First-principles data

HSE run on Ca2Ir4ZnGe3 (space group C222), Sb_Ge (5-fold site), substitution level 1/9 finished: electronic density of states near the Fermi level (within about 0.4 eV) = 0.308 states/eV per atom
HSE run on ordered Fe3Ga2Si1.5Ge2.5 (space group Amm2) finished: electronic density of states near the Fermi level (within about 0.4 eV) = 0.178 states/eV per atom
r2SCAN-L run on TiCu8 (space group I4/mmm) finished: electronic density of states near the Fermi level (within about 0.4 eV) = 0.651 states/eV per atom
HSE run on Ba4ScNb3O12 (space group Im-3m), neutral O interstitial, 40-atom cell finished: electronic density of states near the Fermi level (within about 0.4 eV) = 0.161 states/eV per atom
WC run on V5Sb4 (space group I4/m), W_V (12-fold site), substitution level 1/15 finished: electronic density of states near the Fermi level (within about 0.4 eV) = 0.741 states/eV per atom
HSEsol run on B20 PtAl (space group P213), Fe substituting for Pt, 1 in 16 finished: electronic density of states near the Fermi level (within about 0.4 eV) = 0.164 states/eV per atom, electron spin polarization in an energy window around EF = -31.87 %, net spin magnetization integrated over the cell = 2.473 μB, maximum site-projected spin moment = 2.801 μB
HSE run on Y4CS3 (space group I4/mmm), Se_S (site 1 of 2), substitution level 1/12 finished: electronic density of states near the Fermi level (within about 0.4 eV) = 0.259 states/eV per atom
r2SCAN+D3(BJ) run on Hf4TaSe5Te5 (space group P3m1), Bi_Hf (site 4 of 4), substitution level 1/12 finished: electronic density of states near the Fermi level (within about 0.4 eV) = 0.280 states/eV per atom